Calculated properties

HSE06 gives Au3Sr7 (space group P6_3mc, no. 186) (r2SCAN structure) a product ρλ of resistivity and mean free path (constant mean free path, along a) of 39.8 ×10⁻¹⁶ Ω m², a product ρλ of resistivity and mean free path (constant mean free path, along c) of 34.1 ×10⁻¹⁶ Ω m² and a product ρλ of resistivity and mean free path (constant mean free path, from the conductivity's mean over directions) of 37.7 ×10⁻¹⁶ Ω m².
r2SCAN+SOC gives Au5Sr (space group P6/mmm, no. 191) (remark: not checked against measurements) a product ρλ of resistivity and mean free path (constant mean free path, along a) of 19.9 ×10⁻¹⁶ Ω m², a product ρλ of resistivity and mean free path (constant mean free path, along c) of 9.50 ×10⁻¹⁶ Ω m² and a product ρλ of resistivity and mean free path (constant mean free path, averaged over directions) of 14.6 ×10⁻¹⁶ Ω m².
GGA-PBEsol predicts that Au4In2K (space group I4/mcm, no. 140) (r2SCAN structure) has a product ρλ of resistivity and mean free path (constant mean free path, along a) of 28.4 ×10⁻¹⁶ Ω m², a product ρλ of resistivity and mean free path (constant mean free path, along c) of 10.5 ×10⁻¹⁶ Ω m² and a product ρλ of resistivity and mean free path (constant mean free path, from the conductivity's mean over directions) of 18.2 ×10⁻¹⁶ Ω m².
GGA-PBEsol predicts that AuBi2La (space group P4/nmm, no. 129) (r2SCAN structure) (remark: without dispersion, so weakly bound layers or chains may lie too far apart) has a product ρλ of resistivity and mean free path (constant mean free path, along a) of 18.0 ×10⁻¹⁶ Ω m², a product ρλ of resistivity and mean free path (constant mean free path, along c) of 37.0 ×10⁻¹⁶ Ω m² and a product ρλ of resistivity and mean free path (constant mean free path, from the conductivity's mean over directions) of 21.7 ×10⁻¹⁶ Ω m².
r²SCAN predicts that half-Heusler MgPdSb (space group F-43m, no. 216) (r2SCAN structure) has a product ρλ of resistivity and mean free path (constant mean free path) of 11.4 ×10⁻¹⁶ Ω m².
r2SCAN+SOC gives CGaY3 (space group Pm-3m, no. 221) (r2SCAN structure) (remark: its Fermi surface is small, so slight doping could change this greatly) a product ρλ of resistivity and mean free path (constant mean free path) of 305 ×10⁻¹⁶ Ω m².
r²SCAN gives Rh3Y (space group P6_3/mmc, no. 194) (r2SCAN structure) a product ρλ of resistivity and mean free path (constant mean free path, along a) of 11.8 ×10⁻¹⁶ Ω m², a product ρλ of resistivity and mean free path (constant mean free path, along c) of 15.5 ×10⁻¹⁶ Ω m² and a product ρλ of resistivity and mean free path (constant mean free path, from the conductivity's mean over directions) of 12.8 ×10⁻¹⁶ Ω m².
LAK predicts that CrB-type calcium monosilicide (remark: not checked against measurements) has a product ρλ of resistivity and mean free path (constant mean free path, along a) of 34.5 ×10⁻¹⁶ Ω m², a product ρλ of resistivity and mean free path (constant mean free path, along b) of 62.0 ×10⁻¹⁶ Ω m², a product ρλ of resistivity and mean free path (constant mean free path, along c) of 25.4 ×10⁻¹⁶ Ω m² and a product ρλ of resistivity and mean free path (constant mean free path, averaged over directions) of 35.5 ×10⁻¹⁶ Ω m².
r²SCAN gives TaTe4 (tantalum tetratelluride) (space group P4/mcc, no. 124) (r2SCAN structure) (remark: without dispersion, so weakly bound layers or chains may lie too far apart) a product ρλ of resistivity and mean free path (constant mean free path, along a) of 69.7 ×10⁻¹⁶ Ω m², a product ρλ of resistivity and mean free path (constant mean free path, along c) of 23.3 ×10⁻¹⁶ Ω m² and a product ρλ of resistivity and mean free path (constant mean free path, from the conductivity's mean over directions) of 41.9 ×10⁻¹⁶ Ω m².
r²SCAN gives Ba2Mg17 (space group R-3m, no. 166) (r2SCAN structure) a product ρλ of resistivity and mean free path (constant mean free path, along a) of 23.3 ×10⁻¹⁶ Ω m², a product ρλ of resistivity and mean free path (constant mean free path, along c) of 19.2 ×10⁻¹⁶ Ω m² and a product ρλ of resistivity and mean free path (constant mean free path, from the conductivity's mean over directions) of 21.8 ×10⁻¹⁶ Ω m².
HSE06 predicts that SbSnTi (space group Fddd, no. 70) (r2SCAN structure, axes a < b < c) has a product ρλ of resistivity and mean free path (constant mean free path, along a) of 20.1 ×10⁻¹⁶ Ω m², a product ρλ of resistivity and mean free path (constant mean free path, along b) of 18.5 ×10⁻¹⁶ Ω m², a product ρλ of resistivity and mean free path (constant mean free path, along c) of 28.4 ×10⁻¹⁶ Ω m² and a product ρλ of resistivity and mean free path (constant mean free path, from the conductivity's mean over directions) of 21.6 ×10⁻¹⁶ Ω m².
r²SCAN predicts that rock-salt tin monophosphide (space group Fm-3m, no. 225) (r2SCAN structure) has a product ρλ of resistivity and mean free path (constant mean free path) of 9.18 ×10⁻¹⁶ Ω m².
HSE06 predicts that CoNb4P (space group P4/mcc, no. 124) (r2SCAN structure) has a product ρλ of resistivity and mean free path (constant mean free path, along a) of 39.7 ×10⁻¹⁶ Ω m², a product ρλ of resistivity and mean free path (constant mean free path, along c) of 30.1 ×10⁻¹⁶ Ω m² and a product ρλ of resistivity and mean free path (constant mean free path, from the conductivity's mean over directions) of 35.9 ×10⁻¹⁶ Ω m².
GGA-PBEsol predicts that L10 GaTi (space group P4/mmm, no. 123) (remark: not checked against measurements) has a product ρλ of resistivity and mean free path (constant mean free path, along a) of 8.49 ×10⁻¹⁶ Ω m², a product ρλ of resistivity and mean free path (constant mean free path, along c) of 12.1 ×10⁻¹⁶ Ω m² and a product ρλ of resistivity and mean free path (constant mean free path, averaged over directions) of 9.44 ×10⁻¹⁶ Ω m².
GGA-PBEsol predicts that Au2GaMg (space group P6_3/mmc, no. 194) (remark: not checked against measurements) has a product ρλ of resistivity and mean free path (constant mean free path, along a) of 11.2 ×10⁻¹⁶ Ω m², a product ρλ of resistivity and mean free path (constant mean free path, along c) of 25.6 ×10⁻¹⁶ Ω m² and a product ρλ of resistivity and mean free path (constant mean free path, averaged over directions) of 13.8 ×10⁻¹⁶ Ω m².
TASK gives half-Heusler MgNiSb (space group F-43m) (remark: not checked against measurements) a product ρλ of resistivity and mean free path (constant mean free path) of 10.6 ×10⁻¹⁶ Ω m².